Calculated properties

harmonic transition-state theory on rev-vdW-DF2 predicts that the reaction Al(N(CH3)2)(CH3)* → Al(CH3)* + N(CH3)2* on Mo(321) (remark: this method missed its lab check on barriers) has a log10 of the forward rate constant in s⁻¹ (200 °C) of 11.8, a log10 of the forward rate constant in s⁻¹ (300 °C) of 12.0, a log10 of the forward rate constant in s⁻¹ (400 °C) of 12.2 and a log10 of the backward rate constant in s⁻¹ (300 °C, per site at unit coverages) of 6.4.

harmonic transition-state theory on RPBE//rev-vdW-DF2 gives the elementary step CH3C(CH3)OH* + * → CH3C(CH3)O* + H* on Ru(0001) a log10 of the forward rate constant in s⁻¹ (200 °C) of 6.9, a log10 of the forward rate constant in s⁻¹ (300 °C) of 8.0, a log10 of the forward rate constant in s⁻¹ (400 °C) of 8.8 and a log10 of the backward rate constant in s⁻¹ (300 °C, per site at unit coverages) of 2.7.

harmonic transition-state theory on rev-vdW-DF2 predicts that the reaction Rh(CH2CHCHCH2)(Cp)* → Rh(CH2CHCHCH)(Cp)* + H* on Rh(111) (remark: this method missed its lab check on barriers; DFT didn't follow the whole path) has a log10 of the forward rate constant in s⁻¹ (200 °C) of 7.7, a log10 of the forward rate constant in s⁻¹ (300 °C) of 8.6, a log10 of the forward rate constant in s⁻¹ (400 °C) of 9.2, a log10 of the backward rate constant in s⁻¹ (300 °C, per site at unit coverages) of 2.2 and a log10 of the reaction probability per collision from the gas (300 °C) of 0.0.

harmonic transition-state theory on RPBE//rev-vdW-DF2 gives the reaction Ir(EtCp)(chd)* → Ir(EtCp)* + chd* on Ir(211) precovered with 1.6 (EtCp) per nm² (1.82 nm² cell, chd: 1,3-cyclohexadiene) (remark: may be too fast, as any rise to the separated fragments isn't counted; the reactant is unbound in this method, so this means little) a log10 of the forward rate constant in s⁻¹ (200 °C) of 8.5, a log10 of the forward rate constant in s⁻¹ (300 °C) of 9.3 and a log10 of the forward rate constant in s⁻¹ (400 °C) of 10.0.